Simulation summary

formula  symmetry  system  theory  result
NiCu2  I4/mmm  -2.4% uniaxial strain along [110]  PBEsol+DMFT  largest long-lived d-shell local moment in the paramagnetic state 0.215 Bohr magnetons; largest equal-time local magnetic moment of any d shell 0.987 Bohr magnetons; m*/m_band 1.660
RuB  P-6m2  -  PBEsol+DMFT  largest long-lived d-shell local moment in the paramagnetic state 0.071 Bohr magnetons; largest equal-time local magnetic moment of any d shell 1.507 Bohr magnetons; m*/m_band 1.123
VSn2S5Se  P3m1  on the lattice of ZrSn2S5Se  PBEsol+DMFT  largest long-lived d-shell local moment in the paramagnetic state 1.241 Bohr magnetons; largest equal-time local magnetic moment of any d shell 2.038 Bohr magnetons; m*/m_band 2.202
BaNiZnF6  P312  -  PBEsol+DMFT  largest long-lived d-shell local moment in the paramagnetic state 1.933 Bohr magnetons; largest equal-time local magnetic moment of any d shell 1.949 Bohr magnetons
PdPtGeSi  Pmc21  -  PBEsol+DMFT  largest long-lived d-shell local moment in the paramagnetic state 0.000 Bohr magnetons; largest equal-time local magnetic moment of any d shell 0.776 Bohr magnetons; m*/m_band 1.007
V2BC  Amm2, no. 38  at the lattice parameters of Ti2BC  PBEsol+DMFT  largest long-lived d-shell local moment in the paramagnetic state 0.174 Bohr magnetons; largest equal-time local magnetic moment of any d shell 1.823 Bohr magnetons; m*/m_band 1.257
NiCN2  R-3m, no. 166  -3% equibiaxial strain in (0001)  PBEsol+DMFT  largest long-lived d-shell local moment in the paramagnetic state 1.761 Bohr magnetons; largest equal-time local magnetic moment of any d shell 1.830 Bohr magnetons
Ir-Rh compound IrRh7  Fm-3m, no. 225  -  PBEsol+DMFT  largest long-lived d-shell local moment in the paramagnetic state 0.136 Bohr magnetons; largest equal-time local magnetic moment of any d shell 1.316 Bohr magnetons; m*/m_band 1.194
indium chromium nitride (In2CrN3)  C2/m, no. 12  -  PBEsol+DMFT  largest long-lived d-shell local moment in the paramagnetic state 3.019 Bohr magnetons; largest equal-time local magnetic moment of any d shell 3.193 Bohr magnetons
α-Ti  -  under +3% shear between [11-20] and [1-100]  PBEsol+DMFT  largest long-lived d-shell local moment in the paramagnetic state 0.127 Bohr magnetons; largest equal-time local magnetic moment of any d shell 1.679 Bohr magnetons; m*/m_band 1.210
B11 TiAu  P4/nmm  -  PBEsol+DMFT  largest long-lived d-shell local moment in the paramagnetic state 0.089 Bohr magnetons; largest equal-time local magnetic moment of any d shell 1.658 Bohr magnetons; m*/m_band 1.154
PdGeSe4  P2/m, no. 10  -  PBEsol+DMFT  largest long-lived d-shell local moment in the paramagnetic state 0.012 Bohr magnetons; largest equal-time local magnetic moment of any d shell 0.960 Bohr magnetons; m*/m_band 1.012
2H-CrS2  P6_3/mmc, no. 194  under +5.4% shear between [11-20] and [0001]  PBEsol+DMFT  largest long-lived d-shell local moment in the paramagnetic state 0.054 Bohr magnetons; largest equal-time local magnetic moment of any d shell 1.889 Bohr magnetons
titanium tin selenide (TiSnSe4)  C2/m, no. 12  -1.2% equibiaxial strain in (100)  PBEsol+DMFT  largest long-lived d-shell local moment in the paramagnetic state 0.039 Bohr magnetons; largest equal-time local magnetic moment of any d shell 1.454 Bohr magnetons; m*/m_band 1.024
Ti-Al compound TiAl  Pnma, no. 62  -  PBEsol+DMFT  largest long-lived d-shell local moment in the paramagnetic state 0.161 Bohr magnetons; largest equal-time local magnetic moment of any d shell 1.672 Bohr magnetons; m*/m_band 1.206
V-W compound V3W5  Im-3m, no. 229  -  PBEsol+DMFT  largest long-lived d-shell local moment in the paramagnetic state 0.072 Bohr magnetons; largest equal-time local magnetic moment of any d shell 1.779 Bohr magnetons; m*/m_band 1.090